We ran r2SCAN+rVV10 on SiH4/H(1 ML, fcc)/Co(0001) (molecular adsorption, coverage 1.19 nm⁻²) (remark: not checked against measurements) and found that its adsorption energy (negative if bound) is -0.21 eV.

We ran r2SCAN+rVV10 on wurtzite Al0.75Sc0.25N alloyed with La at 16.7% of the cation sites ((0001) film, equibiaxial strain -1%, one SQS realization, cell contents Al28Sc12La8N48) (remark: this method missed its lab check) and found that its optical permittivity perpendicular to c is 5.70 and its optical permittivity along c is 5.80.